{"compound": "GaTaC2", "space_group": "R3m", "method": "GGA-PBE", "directionally averaged hole effective mass (harmonic mean) [m₀]": 1.575, "isotropic shear modulus μ (Hill approximation) [GPa]": 65.23, "VRH-averaged elastic modulus E [GPa]": 172.2, "elastic stiffness coefficient c11 [GPa]": 287.0, "elastic stiffness coefficient c12 [GPa]": 120.0}
{"compound": "ordered TiS1.5Se0.5", "system": "two-dimensional crystal", "method": "rSCAN", "remark": "doubtful", "near-Fermi-level density of states (DOS, window half-width ≈ 0.2 eV) [states/eV per atom]": 0.129}
{"compound": "BiBa2NbO6", "space_group": "No. 123", "method": "SevenNet-l3i5 (machine-learned potential)", "isotropic shear modulus μ (Hill approximation) [GPa]": 55.78, "VRH-averaged elastic modulus E [GPa]": 142.3, "elastic stiffness coefficient c11 [GPa]": 229.0, "elastic stiffness coefficient c12 [GPa]": 51.22, "elastic stiffness coefficient c13 [GPa]": 49.08, "elastic stiffness coefficient c33 [GPa]": 196.9}
{"compound": "AgCu5Sn2", "space_group": "Pmm2", "system": "-0.8% biaxial strain in the (001) plane", "method": "r²SCAN", "cell volume per atom [Å^3/atom]": 14.8}